We ran hybrid DFT (HSE06) on Sc2InC (P63/mmc) and found that its calculated electronic band gap is 0.0 eV.
We ran G0W0@r2SCAN on ordered TlI0.4Cl0.6 (No. 12) and found that its calculated QP gap at the G0W0 level is 3.65 eV.
When the Y-Pt-Au compound YPt2Au3 (No. 44) is calculated with DFT (r2SCAN), the calculated electronic band gap is 0.0 eV.
When the Rh-Cu-Zn compound Rh2CuZn3 (No. 65) is calculated with r2SCAN+rVV10, the crystallographic density Dx is 9.98 g/cc, the E_hull (compound itself excluded from the hull) is -2 meV/atom, the atomisation energy per atom is 3.87 eV atom⁻¹ and the D(EF) is 0.17 per eV per atom.
We ran DFT (r2SCAN) on a (010)-oriented orthorhombic SrNbO3 surface and found that its r2SCAN-calculated energy of nondissociative adsorption of CH4 is -0.15 eV.
When the strontium zinc oxide SrZn2O3 (No. 62) is calculated with DFT (r2SCAN), the mean atomic volume is 14 Å3/atom.
We ran DFT (r2SCAN) on the zinc tantalum oxide Zn2Ta2O7 (No. 2) and found that its crystallographic density Dx is 7.32 g/cc and its atomisation energy per atom is 6.11 eV atom⁻¹.
When a neutral vacancy on the O sublattice (VO) in strontium palladium oxide SrPd3O6 (No. 65) is calculated with DFT (r2SCAN), the change in total cell magnetization due to one vacancy is 0.00 Bohr magnetons.